First-principles data

Task: estimate the DFT (r2SCAN) result for LaY3Co2 in C2/m.
Answer: ρ 5.47 g cm⁻³

Task: estimate the DFT (r2SCAN) result for Pt6Ni5Mo in #65.
Answer: ρ 16.1 g cm⁻³